Computed values

Calculations on NdIr2Ge2 [#129] with DFT (r2SCAN) yield an interband ε2 at 3 eV of 11 and an interband ε2 at 5 eV of 8.8.
Calculations on MgZrSe2 [P63/mmc] with hybrid DFT (HSE06) yield a calculated band gap of 0.68 eV.
With DFT (r2SCAN), we obtain for Sc6Ge2AsTe3 [#12] a PDOS(EF) of scandium 3d orbitals per eV per atom of Sc of 0.40, a PDOS(EF) of germanium 4s orbitals per eV per atom of Ge of 0.001, a PDOS(EF) of germanium 4p orbitals per eV per atom of Ge of 0.061, a PDOS(EF) of arsenic 4s orbitals per eV per atom of As of 0.002, a PDOS(EF) of arsenic 4p orbitals per eV per atom of As of 0.035 and a PDOS(EF) of tellurium 5s orbitals per eV per atom of Te of 0.001.
With DFT (r2SCAN), we obtain for VMo7 [#166] a 450 nm reflectance of 58 %, a 550 nm reflectance of 58 %, a 633 nm reflectance of 60 % and a 650 nm reflectance of 61 %.
Calculations on LiBaNpF8 [#1] with r²SCAN+U yield a formation energy from the elements of -3.65 eV atom⁻¹.
Calculations on ordered Mg0.5Zn0.5Ag [#119] with DFT (r2SCAN) yield a ρλ figure of merit along the worst transport axis of 16.4 ×10⁻¹⁶ Ω m².
Calculations on HfZr3Ir2 [Pmc21] with DFT (r2SCAN) yield a PDOS(EF) of hafnium 5d orbitals per eV per atom of Hf of 0.69, a PDOS(EF) of zirconium 4d orbitals per eV per atom of Zr of 0.77 and a PDOS(EF) of iridium 5d orbitals per eV per atom of Ir of 0.25.
With DFT (r2SCAN), we obtain for ZrCu3Zn9 [#12] an elastic stiffness constant C46 of 0.3 GPa.
Calculations on NiRh3Ga2 [#123] with DFT (r2SCAN) yield an interband ε2 at 0.5 eV of 29, an interband ε2 at 0.75 eV of 25, an interband ε2 at 1 eV of 29, an interband ε2 at 1.25 eV of 25, an interband ε2 at 1.5 eV of 28 and an interband ε2 at 2 eV of 30.
Calculations on Na8SnSi6O18 [#166] with DFT (r2SCAN) yield an incompressibility of 114 GPa.
Calculations on LaCoAl2 [#63] with DFT (r2SCAN) (remark: metallic, and in good metals electrons carry most of the heat) yield a Pugh's ratio B/G of 1.67, a speed of sound (longitudinal) of 4.91 km/s, a shear sound velocity of 2.83 km/s, a mean sound velocity vm of 3.15 km/s, a TD of 351 K and an amorphous limit of the lattice thermal conductivity of 0.83 W/mK.
With r²SCAN+rVV10, we obtain for Tl3GdP2S8 [#4] a Gd magnetic moment of 6.98 Bohr magnetons.
With r²SCAN+rVV10, we obtain for ordered Ba0.5Sr0.5Cl2 [#166] an occupation n_5p per Ba atom of 6.0, a VBM-referenced center of mass of the occupied Ba 5p partial DOS of -10.37 eV, an occupation n_3p per Cl atom of 5.8 and a VBM-referenced center of mass of the occupied Cl 3p partial DOS of -1.17 eV.
With DFT (r2SCAN), we obtain for La2PtCu5 [Cmcm] a lightness in the CIE L*a*b* color space of 76, an a* of 6, a CIELAB yellow-blue coordinate b* of 2 and a CIELAB chroma C* of 7.
With r²SCAN shifted to the HSE06 gap, we obtain for CaBi6O4(PO4)4 [#2] a photon energy at which the direct absorption coefficient reaches 1 μm⁻¹ of 5.01 eV, a calculated excess of the optical onset over the energy gap of 0.07 eV, a photon energy at which the direct absorption coefficient reaches 10 μm⁻¹ of 5.24 eV, an α_dir(589 nm) of 0.00 per μm and an ideal solar cell efficiency for a 0.5 μm thick absorber with direct absorption only of 0.0 %.
Calculations on Na3Ca2TaO6 [C2/m] with DFT (r2SCAN) yield a CBM effective mass of 1.20 m_e.
Calculations on Tl2InP2S7 [#12] with hybrid DFT (HSE06) yield a calculated lowest direct bandgap of 2.69 eV, a calculated band gap with SOC of 2.57 eV and a calculated min. direct gap (incl. SOC) of 2.65 eV.
Calculations on Ca(OH)2 [C2/c] with DFT (r2SCAN) yield a formation energy from the elements of -2.00 eV atom⁻¹. When Ca(OH)2 (trigonal, P-3m1) is measured, the formation enthalpy is -985 kJ/mol.
Calculations on LaScNi2Si2 [#164] with DFT (r2SCAN) yield a mean La Bader volume of 22.6 Å3, a mean Sc Bader volume of 9.8 Å3, a mean Ni Bader volume of 16.3 Å3 and a mean Si Bader volume of 20.1 Å3.
With DFT (r2SCAN), we obtain for Ca6Mg5Sn [#65] a Ca–Mg nearest-neighbor distance of 3.34 Å and a Ca–Sn nearest-neighbor distance of 3.34 Å.
Calculations on Co3Al4 [R-3m] with DFT (r2SCAN) yield a Re(ε) at 633 nm of -4.5 and an absorptive part ε2 of the complex permittivity for 633 nm light of 15.
With r²SCAN+rVV10, we obtain for MgIn12Bi6 [#166] a Re(ε) at 633 nm of -25 and an absorptive part ε2 of the complex permittivity for 633 nm light of 23.
Calculations on ZrSi2O6 [C2/c] with DFT (r2SCAN) yield a shear modulus of 57.3 GPa, a modulus of elasticity in tension of 144 GPa, a Poisson's ratio σ of 0.26, a density ρ of 3.50 g/cm^3, a K of 99.4 GPa and a universal anisotropy factor AU of 0.52.
Calculations on Cs2KSb2Cl9 [#164] with r²SCAN+rVV10 yield a CBM effective mass of 0.77 m_e.